Simulation summary

| Crystal | Symmetry | System | Theory | Average bond length at the dopant site (2 nearest neighbors) [angstrom] | Relative change in mean atomic volume [%] |
|---|---|---|---|---|---|
| cubic Ba2ZrSnO6 | Fm-3m, No. 225 | oxygen-site arsenic, 1 out of 24 | DFT-r2SCAN | 2.405 | 4.519 |